| Crystal | Space group | Method | Result |
|---|---|---|---|
| tetragonal Ni₅Rh₃ | I4̄m2 | r²SCAN | single-crystal elastic constant C11 311 GPa; single-crystal elastic constant C12 190 GPa; single-crystal elastic constant C13 180 GPa; single-crystal elastic constant C33 322 GPa; single-crystal elastic constant C44 143 GPa; single-crystal elastic constant C66 150 GPa |
| ammineite (Cu(NH₃)₂Cl₂) | - | r²SCAN+rVV10 | single-crystal elastic constant C44 10.4 GPa; single-crystal elastic constant C55 10.8 GPa; single-crystal elastic constant C66 15.2 GPa |
| ScHf2Pd4Si4 | Immm | r²SCAN | single-crystal elastic constant C11 262 GPa; single-crystal elastic constant C12 121 GPa; single-crystal elastic constant C13 114 GPa; single-crystal elastic constant C22 264 GPa; single-crystal elastic constant C23 105 GPa; single-crystal elastic constant C33 306 GPa |
| monoclinic Ta₂RhSe₆ | C2/m | r²SCAN+rVV10 | single-crystal elastic constant C11 43.7 GPa; single-crystal elastic constant C12 20.6 GPa; single-crystal elastic constant C13 38.0 GPa; single-crystal elastic constant C22 136 GPa; single-crystal elastic constant C23 22.6 GPa; single-crystal elastic constant C33 62.1 GPa |
| orthorhombic Sc₆Mg₅In | Cmmm | r²SCAN | single-crystal elastic constant C44 63.2 GPa; single-crystal elastic constant C55 63.5 GPa; single-crystal elastic constant C66 11.5 GPa |
| YCoGe2 | Cmcm | r²SCAN | single-crystal elastic constant C11 173 GPa; single-crystal elastic constant C12 75.9 GPa; single-crystal elastic constant C13 63.2 GPa; single-crystal elastic constant C22 193 GPa; single-crystal elastic constant C23 104 GPa; single-crystal elastic constant C33 188 GPa |
| orthorhombic cesium vanadium trioxide | Pbcm | r²SCAN | single-crystal elastic constant C11 28.2 GPa; single-crystal elastic constant C12 15.0 GPa; single-crystal elastic constant C13 19.8 GPa; single-crystal elastic constant C22 32.2 GPa; single-crystal elastic constant C23 16.1 GPa; single-crystal elastic constant C33 79.4 GPa |
| triclinic BaAg₂SnTe₃Se | P1 | r²SCAN+rVV10 | single-crystal elastic constant C11 47.8 GPa; single-crystal elastic constant C12 19.6 GPa; single-crystal elastic constant C13 19.8 GPa; single-crystal elastic constant C22 50.8 GPa; single-crystal elastic constant C23 21.7 GPa; single-crystal elastic constant C33 50.5 GPa |
| ZnCoSnF6 | P312 | r²SCAN+U | single-crystal elastic constant C11 119 GPa; single-crystal elastic constant C12 73.3 GPa; single-crystal elastic constant C13 64.1 GPa; single-crystal elastic constant C33 78.1 GPa; single-crystal elastic constant C44 31.2 GPa; single-crystal elastic constant C15 9.9 GPa |
| Y3BiO3 | C2/m | r²SCAN | single-crystal elastic constant C44 45.5 GPa; single-crystal elastic constant C55 48.7 GPa; single-crystal elastic constant C66 51.2 GPa; single-crystal elastic constant C15 8.8 GPa; single-crystal elastic constant C25 5.0 GPa; single-crystal elastic constant C35 -10.5 GPa |
| orthorhombic Sc₃PdSe | Cmcm | r²SCAN | single-crystal elastic constant C44 32.8 GPa; single-crystal elastic constant C55 36.3 GPa; single-crystal elastic constant C66 58.0 GPa |
| hexagonal WRu₅ | P6̄2m | r²SCAN | single-crystal elastic constant C11 586 GPa; single-crystal elastic constant C12 214 GPa; single-crystal elastic constant C13 188 GPa; single-crystal elastic constant C33 674 GPa; single-crystal elastic constant C44 191 GPa |